Computed values

r²SCAN gives InSb (F-43m) with Cd on 6.25% of the In sites (9.0×10²⁰ cm⁻³) (periodic array of neutral dopants, at the undoped r2SCAN+rVV10 lattice) (remark: the same calculation in HSE06 missed its lab check) a Δm*_opt/m*_opt due to SOC (undoped host, rigid bands, same p) of 28 %.
r²SCAN gives cubic ZnS (F-43m) with Cl/(Cl+S) = 3.12% (8.0×10²⁰ cm⁻³) (neutral dopants in a periodic supercell, undoped r2SCAN lattice parameters) (remark: the same calculation in HSE06 missed its lab check) a spin-orbit correction to the optical effective mass m*_opt in a rigid-band model of the pristine host at equal electron density of 0.0 %.
r²SCAN on r²SCAN+rVV10 geometries gives substitutionally doped 2H-WS₂ (P63/mmc, I on S, site fraction 6.25%, N_I = 2.3×10²¹ cm⁻³) (bulk layered phase, periodic dopants (q = 0), cell fixed to the undoped r2SCAN+rVV10 lattice) (remark: the same calculation in HSE06 missed its lab check) a spin-orbit correction to the optical effective mass m*_opt in a rigid-band model of the pristine host at equal electron density of 14 %.
r²SCAN gives InAlP2 (P-4m2) with Cd on 12.5% of the Al sites (1.4×10²¹ cm⁻³) (ordered alloy, periodic array of neutral dopants, at the undoped r2SCAN lattice) (remark: the same calculation in HSE06 missed its lab check) a Δm*_opt/m*_opt due to SOC (undoped host, rigid bands, same p) of 4 %.
r²SCAN gives Sc-doped ZnO (P63mc, 1.39% of Zn sites substituted, 5.9×10²⁰ cm⁻³) (neutral dopants in a periodic supercell, undoped r2SCAN lattice parameters) (remark: the same calculation in HSE06 missed its lab check) a spin-orbit correction to the optical effective mass m*_opt in a rigid-band model of the pristine host at equal electron density of 0.0 %.
r²SCAN gives BAs (F-43m) with Ge on 1.56% of the B sites (5.7×10²⁰ cm⁻³) (periodic array of neutral dopants, at the undoped r2SCAN lattice) (remark: the same calculation in HSE06 missed its lab check) a spin-orbit correction to the optical effective mass m*_opt in a rigid-band model of the pristine host at equal electron density of 0.0 %.
r²SCAN predicts that a 3C-SiC crystal (F-43m) with 3.0×10²¹ beryllium atoms per cubic centimeter incorporated on 6.25% of its silicon sites (ordered array of charge-neutral dopants, undoped r2SCAN cell parameters, dopant point group -43m) (remark: the same calculation in HSE06 missed its lab check; another form is close in energy, and other methods may prefer it) has a Δm*_opt/m*_opt due to SOC (undoped host, rigid bands, same p) of 1 %.
r²SCAN gives MgZnO2 (Pmc21) with Mo on 6.25% of the Zn sites (1.3×10²¹ cm⁻³) (ordered alloy, periodic array of neutral dopants, at the undoped r2SCAN lattice, site symmetry 1) (remark: the same calculation in HSE06 missed its lab check; another form is close in energy, and other methods may prefer it; dopant states pin the Fermi level, so the carrier count is an estimate) a spin-orbit correction to the optical effective mass m*_opt in a rigid-band model of the pristine host at equal electron density of 0.0 %.
r²SCAN predicts that InAs (F-43m) with Ca on 6.25% of the In sites (1.1×10²¹ cm⁻³) (periodic array of neutral dopants, at the undoped r2SCAN+rVV10 lattice) (remark: the same calculation in HSE06 missed its lab check) has a Δm*_opt/m*_opt due to SOC (undoped host, rigid bands, same p) of 20 %.
r²SCAN on r²SCAN+rVV10 geometries predicts that HfS2 (P-3m1) with Ta on 11.1% of the Hf sites (1.7×10²¹ cm⁻³) (bulk layered crystal, periodic array of neutral dopants, at the undoped r2SCAN+rVV10 lattice) (remark: the same calculation in HSE06 missed its lab check) has a spin-orbit correction to the optical effective mass m*_opt in a rigid-band model of the pristine host at equal electron density of 0.0 %.
r²SCAN gives rutile-phase GeO₂ (space group P42/mnm) with 4.17% of the Ge atoms replaced by W (1.5×10²¹ cm⁻³) (periodic array of neutral dopants, at the undoped r2SCAN lattice, site symmetry mmm) (remark: the same calculation in HSE06 missed its lab check; another form is close in energy, and other methods may prefer it; dopant states pin the Fermi level, so the carrier count is an estimate) a spin-orbit correction to the optical effective mass m*_opt in a rigid-band model of the pristine host at equal electron density of 0.0 %.